DFT (r2SCAN) gives cubic AlTaO4 (aluminum tantalate) (F-43m) a ρ_calc of 3.191 g/cm3, an average nearest-neighbor distance ⟨d_NN⟩ of 1.760 Å, a lattice constant a of 8.272 Å and an average of the 4 shortest interatomic distances from the Al site of 1.745 Å. As measured, AlTaO4 (alumotantite, Pbcn) has a density of 7.47 g/cm³.

DFT (r2SCAN) gives Ti4CuAlN2 (P-6m2) a ρ_calc of 5.061 g/cm3, an average nearest-neighbor distance ⟨d_NN⟩ of 2.244 Å, a lattice constant a of 2.973 Å, a c of 13.29 Å and an average of the 12 shortest interatomic distances from the Al site of 2.895 Å.

DFT (r2SCAN) predicts that orthorhombic Al2B3N4Sb (Imm2) has a ρ_calc of 4.084 g/cm3, an average nearest-neighbor distance ⟨d_NN⟩ of 1.760 Å, a lattice constant a of 2.808 Å, a unit-cell edge length b of 2.858 Å, a c of 26.77 Å and an average of the 4 shortest interatomic distances from the Sb site of 2.587 Å.

DFT (r2SCAN) gives orthorhombic In2TlAl2Sb5 (Imm2) a ρ_calc of 5.497 g/cm3, an average nearest-neighbor distance ⟨d_NN⟩ of 2.738 Å, a lattice constant a of 4.549 Å, a unit-cell edge length b of 22.73 Å, a c of 6.407 Å and an average of the 4 shortest interatomic distances from the Tl site of 2.866 Å.

DFT (r2SCAN) predicts that MgAgAuGeS4 (I-4) has a ρ_calc of 4.967 g/cm3, an average nearest-neighbor distance ⟨d_NN⟩ of 2.337 Å, a lattice constant a of 5.714 Å, a c of 10.85 Å, an average distance d_avg from Ag to the 4 nearest atoms of 2.570 Å and an average distance d_avg from Au to the 4 nearest atoms of 2.505 Å.

DFT (r2SCAN) predicts that monoclinic K2HgBr3Cl (Cm) has a ρ_calc of 3.988 g/cm3, an average nearest-neighbor distance ⟨d_NN⟩ of 2.870 Å and an angle between the a and c axes of the conventional cell of 120.7 °.

DFT (r2SCAN) gives tetragonal TiWV2Ge2 (P4mm) a ρ_calc of 9.074 g/cm3, an average nearest-neighbor distance ⟨d_NN⟩ of 2.552 Å, a lattice constant a of 3.539 Å, a c of 6.995 Å and an average of the 5 shortest interatomic distances from the Ti site of 2.599 Å.

DFT-PBEsol predicts that hexagonal Ti2PdAgAl2 (P-6m2) has a ρ_calc of 6.486 g/cm3, an average nearest-neighbor distance ⟨d_NN⟩ of 2.597 Å, a lattice constant a of 4.440 Å, a c of 5.460 Å and an average of the 11 shortest interatomic distances from the Pd site of 2.771 Å.

DFT (r2SCAN) gives orthorhombic ZnSbTe (Pmn2_1) a ρ_calc of 6.514 g/cm3, an average nearest-neighbor distance ⟨d_NN⟩ of 2.777 Å, a lattice constant a of 3.959 Å, a unit-cell edge length b of 5.749 Å, a c of 7.051 Å and an average of the 6 shortest interatomic distances from the Zn site of 2.832 Å.

hybrid DFT (HSE06) predicts that monoclinic ScY2AlO6 (C2/m) has a ρ_calc of 5.111 g/cm3, an average nearest-neighbor distance ⟨d_NN⟩ of 1.983 Å, a lattice constant a of 9.324 Å, a unit-cell edge length b of 5.383 Å, a c of 5.374 Å and an angle between the a and c axes of the conventional cell of 123.6 °.

DFT (r2SCAN) predicts that Al7As6Sb (R3m) has a ρ_calc of 3.794 g/cm3, an average nearest-neighbor distance ⟨d_NN⟩ of 2.470 Å, a lattice constant a of 4.064 Å, a c of 69.78 Å and an average of the 4 shortest interatomic distances from the Al site of 2.491 Å.

DFT (r2SCAN) predicts that hexagonal CuInSn (P6_3mc) has a ρ_calc of 7.618 g/cm3, an average nearest-neighbor distance ⟨d_NN⟩ of 2.692 Å, a lattice constant a of 4.372 Å, a c of 7.823 Å and an average of the 7 shortest interatomic distances from the Cu site of 2.722 Å.